According to MACE-MPA-0 (machine-learned potential), CdHg₂SeTe₂ [Imm2] has a shear modulus (VRH average) of 13.35 GPa, an isotropic Young's modulus in the Voigt–Reuss–Hill (VRH) scheme of 35.57 GPa, a VRH Poisson's ratio of 0.333, a longitudinal sound velocity vl (polycrystalline) of 2.811 km s⁻¹, a vt (polycrystal) of 1.408 km s⁻¹ and a Debye characteristic temperature from elastic data of 143.9 K.

According to PBEsol, the (0 0 1) Pt₈In surface [I4/mmm] (3.9 Å thick film) has an electron work function of 5.5 eV.

At the PBEsol level, the (0 0 1) Ca₂Pd₆Ga surface [C2/m] (5.9 Å thick film) shows a surface energy γ of 1.1 J/m².

At the N12 level, the (1 1 0) IrRhNi₂Al₄ surface [P4/mmm] (4.1 Å thick film) shows an electron work function of 4.6 eV.

At the HSE06 level, Cs substituting for Rb in RbNbCl6 [R-3m] (25% Cs) shows a calculated widest DOS gap near the Fermi level EF of 3.269 eV and a calculated energy separation between the highest filled and lowest empty states of 3.269 eV.

According to BEEF-vdW, oP10-iron tetraboride has a density of states within about 0.4 eV of the Fermi energy of 0.372 states/eV per atom.

According to r2SCAN, Sn substituting for As in Ca2AsI [P3m1] (25% Sn) has a total spin magnetic moment of the cell of 0.999 μB and a maximum site-projected spin moment of 0.284 μB.

According to PET-OMat-S (machine-learned potential), the (0 0 1) Ba₂TaS₂Se₂ surface [I4/mmm] (16.1 Å thick film) has a surface energy γ of 0.2 J/m².

At the BEEF-vdW level, the neutral arsenic self-interstitial (Asᵢ) in In₅GaAs₅Sb [Cm] (36-atom cell, μi = μi(pure element)) (remark: doubtful: it includes the strain energy of another functional's geometry) shows a ΔEf of 2.5 eV.

At the HISS level, the neutral platinum vacancy (VPt) in MgScPt [Pnma] (calculated in a cell of 24 atoms) shows a density of states within about 0.4 eV of the Fermi energy of 0.484 states/eV per atom.

According to r2SCAN, hafnium at the titanium position (HfTi) in ZrTiGe [I4/mmm] (1/10 substitution) has a length of lattice vector a of 3.824 angstrom, a length of lattice vector c of 14.99 angstrom, a mean dopant-site bond length (CN = 8) of 2.778 angstrom and a relative change in mean atomic volume of 0.898 %.

At the r2SCAN+rVV10 level, a freestanding sheet of CaSn₂S₅ [Pmmn] (1 layer thick) shows an EA of 4.8 eV.

At the BEEF-vdW level, neutral antisite platinum on the silver sublattice (PtAg) (next to 4 Ag and 8 Pt) in Pt₅Ag₃ [Cmmm] (Pt-rich case, periodic cell with 32 atoms) (remark: doubtful: it includes the strain energy of another functional's geometry) shows a ΔEf of 0.0 eV.

At the vdW-DF-C09 level, the (001) surface of NaBH4 [P42/nmc] (11.6 Å film) shows an ionization energy of 6.9 eV.

At the rVV10 level, HfZr₂S₃Se₃ [R3] shows a lowest zone-center optical phonon frequency (negative if imaginary) of 56.13 1/cm.

At the PBEsol level, the (010) surface of Sc2Ge2Se5 [Cm] (8.2 Å film) shows a surface energy γ of 0.4 J/m².

According to rev-vdW-DF2, antimony at the selenium position (SbSe) (site 4 of 7) in HfSn₃SSe₇ [P3m1] (1/21 substitution) has a substitutional energy of 1.5 eV.

At the r2SCAN+SOC level, Sr2IrN2 [I4/mmm] shows a cell volume per atom of 19 Å^3/atom.

According to HSE06, the neutral gallium vacancy (VGa) (site 2 of 3) in Ga₂AlN₃ [P4̄m2] (48-atom cell, μi = μi(pure element)) (remark: doubtful: it includes the strain energy of another functional's geometry) has a ΔEf of 8.4 eV.

At the r2SCAN+D3(BJ)-ATM level, hexagonal close-packed aluminum shows a density of states within about 0.4 eV of the Fermi energy of 0.385 states/eV per atom.

According to PBEsol, La2Mn2CGe2 [C2/m] has a density of states within about 0.4 eV of the Fermi energy of 0.934 states/eV per atom.

According to r2SCAN, Co3RuNi2Ga6 [I4mm] (remark: doubtful: it includes the strain energy of another functional's geometry) has an E_form of -0.3 eV per atom.

According to HSE06, the neutral oxygen vacancy (VO) (site 3 of 3) in Hf₃ZrO₈ [C2/m] (calculated in a cell of 36 atoms) has a calculated widest DOS gap near the Fermi level EF of 3.183 eV and a calculated energy separation between the highest filled and lowest empty states of 1.981 eV.

According to rev-vdW-DF2, IrGeSe [P2₁] (remark: doubtful: it includes the strain energy of another functional's geometry) has an E_form of -0.4 eV per atom.